Calculated properties

clean (010) face of orthorhombic NiSi (Pnma, shortest axis b), surface Si atom (bonded to 4 Ni and Si, and to F of the adsorbate; 0.1 Å above the adsorbate-free surface's top heavy atom) beside reacted CF2 (split into CF (on Ni and Si) and F (on Si)), areal coverage of 0.89 per square nanometer | r2SCAN on r2SCAN+rVV10 geometries (remark: the thin slab distorts; the surface is metastable, as it has a lower form; other products may be lower) | Si Bader charge (ground state): 1.22 e | QTAIM charge of Si in the presence of the core hole, including the hole's charge: 0.51 e
gaseous SnH2I2⁺, doublet, cation of: dihydridodiiodotin | ωB97X-D3(BJ) | ZPE: 0.417 eV | lowest harmonic vibrational frequency: 105 1/cm | highest harmonic frequency ω_max: 2097 1/cm
bare rutile TiO2(110), ordered monolayer of the thiol C4H10S (R-SH → RS* + H*, R = butyl, H* on a surface anion), 2.61 molecules per nm², 1 per cell | rev-vdW-DF2 (remark: this kind of calculation missed its lab check; sensitive to the slab's thickness) | film thickness from the topmost atom of the uncoated substrate to the topmost atom of the monolayer, ignoring hydrogen: 3.8 angstrom
wurtzite AlN with substitutional Hf (8.33% of cations) and substitutional C (8.33% of anions), stress-free, Al44Hf4C4N44 SQS supercell, one configuration | DFT-r2SCAN | piezoelectrically stiffened longitudinal sound velocity along the c axis: 9.60 km s⁻¹
[Zr(CH4N2O)(OH)4(H2O)] species in an aqueous medium, distorted octahedral, singlet, ligand bound by 1 carbonyl O; ligand, in any protonation state: urea | ωB97M-V/SMD//B3LYP-D4 with no outer waters | Zr charge in Knizia's intrinsic atomic orbital scheme: 1.68 e | intrinsic atomic orbital charge on the urea ligand: 0.17 e | average IAO charge per hydroxide ligand: -0.50 e | q_IAO(H2O ligand): 0.16 e | IAO charge on the most positive H: 0.433 e
gas-phase reaction As(nPr)3 → AsH(nPr)2 + propene | PBE0-D3(BJ) (remark: not checked against measurements) | molar enthalpy of reaction, Δ_rH_m, at 298 K: 108.2 kJ mol⁻¹ | ΔrS(298 K, 1 bar): 183 J/(mol K)
excess Al atom in non-crystalline Si4O5N2, defect charge +1, ensemble average over cells | PBEsol on r2SCAN geometries (remark: not checked against measurements; a learned potential made the glass; a lower path may be missing) | effective migration barrier over 10 Å, measured from the lowest site: 3.17 eV
HI* dissociation to H* and I* on the Mo(110) surface | optB88-vdW//rev-vdW-DF2 (remark: not checked against measurements) | energy of reaction with all species adsorbed separately: -2.44 eV
hydroxylated (101) face of α-cristobalite SiO2 with 4.9 OH nm⁻² present as single silanols, band of the rock of CH3 bonded to N (the 3rd highest in wavenumber of 3 such; 4 modes per cell) at the reacting site before the step O-Hf(C5H5)(NMe2)2* → O-HfH(C5H5)(NMe2)* + MeN=CH2 (earlier: HfCp(NMe2)3 binds at O-H and loses NMe2 as HNMe2), A_cell = 1.6 nm² | DFT-PBEsol (remark: such values missed their lab check in r2SCAN+rVV10) | intensity-weighted band centre (harmonic): 1035 1/cm
ordered Ga0.125Al0.875N (space group Cm), substitutional Zr impurity at the Al site, chemically ordered alloy, 4b site, 4 N neighbors, mean bond length 1.89 Å | DFT-r2SCAN | zirconium Bader net charge at a total defect charge of +1: 2.32 e
interstitial F at the Σ3 (111)[1-10] symmetric tilt grain boundary in CsCl-type NiAl, 1.76 solute atoms per nm² | LAK + Landauer transport (remark: the same calculation in r2SCAN missed its lab check on pure metals' clean boundaries; may not be converged) | ΔRA relative to the clean boundary: 0.195 fΩ m² | specific resistance: 0.912 fΩ m² | average electron reflection coefficient: 49.6 % | specific Landauer conductance (per unit area): 0.5433 ×10¹⁵ S/m²
α-Al2O3 (space group R-3c), complex formed by a native O interstitial and a substitutional Cl impurity at the O site, charge state -1 | DFT-r2SCAN (remark: such values missed their lab check, which had only other elements) | Al 2p initial-state CLS (binding-energy scale, perfect-crystal reference) of one atom at a distance of 4.2 Å from the defect centre: -0.26 eV | Al 2p initial-state CLS (binding-energy scale, perfect-crystal reference) of one atom at a distance of 4.8 Å from the defect centre: -0.13 eV | Al 2p initial-state CLS (binding-energy scale, perfect-crystal reference) of one atom at a distance of 5.7 Å from the defect centre: -0.05 eV
ZrO2:Ce (Pca2₁, Ce on 9.38% of cation sites), cell and ions relaxed to zero stress, single Zr29Ce3O64 SQS cell, single-domain state, 1 along the long axis, 3 along P measured from the fluorite phase | DFT-PBEsol (remark: not checked against measurements) | piezoelectric tensor component e33: -1.69 C/m2 | piezoelectric tensor component e31: -1.38 C/m2 | piezoelectric tensor component e32: -1.69 C/m2 | piezoelectric tensor component e15: -0.18 C/m2 | piezoelectric tensor component e24: 0.79 C/m2
Al0.67Sc0.33N, layered hexagonal, buckling suppressed by constraint, Y dopant on 4.17% of cation sites, stress-free, Al30Sc16Y2N48 SQS supercell, one configuration | r2SCAN+rVV10 | ECN of N: 4.5 | average bond length lav of N: 2.026 angstrom
decomposition of surface-bound HCOO to surface-bound CO2 and hydrogen adatom on Cu(111) | r2SCAN+rVV10//rev-vdW-DF2 (remark: the same calculation in rev-vdW-DF2 missed its lab check) | activation barrier relative to the adsorbed reactant: 1.17 eV
the reaction AlFI2* → AlI2* + F* on Al/Rh-terminated RhAl(110) | optB88-vdW//rev-vdW-DF2 (remark: the same calculation in rev-vdW-DF2 missed its lab check; only an estimate, as no saddle converged) | Ea,app (from the gas-phase reactant): -1.81 eV
gas-phase reaction Al(CH3)I2 → Al(CH3)I + I | ωB97M-V//PBE0-D3(BJ) (remark: not checked against measurements) | 298 K enthalpy of reaction: 336.7 kJ mol⁻¹
Hf0.5Zr0.5O2:Te (Pca2₁, Te on 3.12% of cation sites), stress-free, Zr16Hf15TeO64 SQS supercell, one configuration | DFT-PBEsol (remark: not checked against measurements) | unit-cell parameter a: 5.254 angstrom | unit-cell dimension along the b axis: 5.042 angstrom | c: 5.063 angstrom
a Si dangling bond (backed by three Si) with added H near the interface of Si2N2O on Si(001), 1.0 Å into the Si from interface 2 | DFT-HSE06 (remark: one site in one model; a lower structure may be missing; this method missed its lab check) | energy change on passivation, with atoms exchanged with H2 molecules and the Fermi level at the centre of the silicon band gap (negative if energy is released): -1.02 eV
the gas-phase reaction SiH3N(C(CH3)(NCH3))(CH3) → HMe-amd + SiH2, HMe-amd: N,N'-dimethylacetamidine | PBE0-D3(BJ) | magnitude of the imaginary vibrational wavenumber at the saddle point: 1372 1/cm | length of the breaking Si-N bond in the transition state: 2.769 angstrom | length of the breaking Si-H bond in the transition state: 1.747 angstrom | TS N···H distance (bond formation): 1.34 angstrom
O interstitial defect in amorphous InGaZnO4, q = -1, O bound to Ga (1.90 Å), Zn (1.94 Å) and Zn (2.07 Å) | DFT-r2SCAN (remark: a learned potential made the glass) | Bader partial charge on that oxygen: -0.96 e
gaseous MoO3⁺, doublet, cation of: molybdenum trioxide | ωB97X-D3(BJ) | net Hirshfeld charge on the Mo atom: 1.39 e | least positive Hirshfeld charge at a single O center: -0.17 e | most positive Hirshfeld charge on a single O atom: -0.06 e | Mo Hirshfeld spin population: -0.09 | least positive Hirshfeld spin population of any oxygen atom: 0.08 | highest oxygen atomic spin population (Hirshfeld): 0.93
O-loss channel forming MoOF2⁻ in DEA to gaseous MoO2F2 | r2SCAN-D4//ωB97X-D3(BJ) (remark: not checked against measurements) | thermochemical reaction threshold ΔE(0 K): 5.16 eV
bare Co(0001) slab, reaction Hacac → acac* + H* (by O-H scission; Hacac = acetylacetone (enol)), lateral cell area 0.84 nm², under 10 Pa of gas | transition-state theory on optB88-vdW//r2SCAN+rVV10 (remark: r2SCAN+rVV10 missed its lab check on sticking probabilities; assumes that the H is carried off; with estimated vibrations) | common logarithm of the net per-site reaction rate in s⁻¹ at 150 °C, competition from other reactions ignored: 3.7 | common logarithm of the net per-site reaction rate in s⁻¹ at 250 °C, competition from other reactions ignored: 2.7 | common logarithm of the net per-site reaction rate in s⁻¹ at 350 °C, competition from other reactions ignored: 2.1 | common logarithm of the net per-site reaction rate in s⁻¹ at 450 °C, competition from other reactions ignored: 1.6
atomic H adsorbed on Pt(111) | r2SCAN+rVV10//rev-vdW-DF2 (remark: the same calculation in rev-vdW-DF2 missed its lab check) | reaction energy of formation from gaseous H2: -0.61 eV
gas-phase reaction Al(N(CH3)2)2(CH3) → Al(N(CH3)2)(CH3) + N(CH3)2 | RPBE//PBE0-D3(BJ) (remark: not checked against measurements) | 298 K enthalpy of reaction: 312.5 kJ mol⁻¹
the reaction Sc(acac)3* → Sc(CH3C(O)CHC(CH2)O)(acac)2* + H* on Al/Sc-terminated Al3Sc(111), acac: acetylacetonate | harmonic transition-state theory on RPBE//rev-vdW-DF2 (remark: the reactant is unbound in this method, so this means little) | log10(k1/s⁻¹), forward step, T = 200 °C: 1.3 | log10(k1/s⁻¹), forward step, T = 300 °C: 3.1 | log10(k1/s⁻¹), forward step, T = 400 °C: 4.4
a-Si3N4 surface bearing 4.3 NH2 groups and 4.3 NH groups per nm², reaction N-H* + Ru(EtCp)(NC4H4) → N-Ru(EtCp)* + pyrrole (Ru(EtCp)(NC4H4) = (ethylcyclopentadienyl)(pyrrolyl)ruthenium) at a full inhibitor layer of acetic acid (bound by AcOH + NH2* → C2H3O2* + NH3; 4.3 per nm²), lateral cell area 1.16 nm², under 10 Pa of gas | transition-state theory on HSE06-D3(BJ)//r2SCAN+rVV10 (remark: not checked against measurements; its edge-sharing tetrahedra may be unusually reactive; one patch of a glass that a learned potential made; the slab has a lower form; with estimated vibrations) | common logarithm of the net per-site reaction rate in s⁻¹ at 150 °C, competition from other reactions ignored: -19.9 | common logarithm of the net per-site reaction rate in s⁻¹ at 250 °C, competition from other reactions ignored: -16.0 | common logarithm of the net per-site reaction rate in s⁻¹ at 350 °C, competition from other reactions ignored: -13.7
amorphous 2:1:2 indium-gallium-zinc oxide, O vacancy (charge +1; the missing O was bonded to 3 In and 1 Ga; nearest metals Ga at 1.8 Å, In at 2.4 Å, In at 2.4 Å, In at 2.5 Å and Ga at 3.6 Å) | DFT-HSE06 (remark: not checked against measurements; a learned potential made the glass) | excess energy over the mean of the next higher and next lower charge states (positive means never the ground state): 1.29 eV
fluorinated β-Ga2O3(010), with 11.6 F per nm², reaction Ga(CH3)2* + F* + CH4(g) → Ga(CH3)3* + HF(g) at a top Ga atom (originally bonded to 3 F and 2 O), 1.37 nm² cell | ωB97M-V//r2SCAN+rVV10 (remark: not checked against measurements; a state may be metastable; the surface is metastable, as it has a lower form) | reaction energy of ligand uptake: 1.95 eV
baddeleyite (ZrO2), complex formed by a substitutional Ge impurity at the Zr site and a substitutional Cl impurity at the O site, charge state +1, at the O site coordinated by 3 Zr at 2.05–2.16 Å | DFT-r2SCAN (remark: such values missed their lab check) | initial-state O 1s core-level binding-energy shift relative to the perfect crystal (single atom 2.1 Å from the defect center, lower value of the 2 inequivalent sites at that distance): 0.38 eV | initial-state O 1s core-level binding energy shift relative to the pristine crystal for an atom 2.1 Å from the defect center (higher value of 2 inequivalent site types at that distance): 0.47 eV | O 1s initial-state CLS (binding-energy scale, perfect-crystal reference) of one atom at a distance of 2.2 Å from the defect centre: 0.32 eV | O 1s initial-state CLS (binding-energy scale, perfect-crystal reference) of one atom at a distance of 2.4 Å from the defect centre: 0.44 eV | O 1s initial-state CLS (binding-energy scale, perfect-crystal reference) of one atom at a distance of 2.7 Å from the defect centre: -0.43 eV | O 1s initial-state CLS (binding-energy scale, perfect-crystal reference) of one atom at a distance of 3.0 Å from the defect centre: 0.72 eV
CsCl-type ScCu | DFT-r2SCAN (remark: not checked against measurements) | Fermi surface area (both spin channels included): 32.8 Å⁻² | mean Fermi velocity vF: 5.87 ×10⁵ m/s | density of states at the Fermi level: 0.619 states/(eV atom)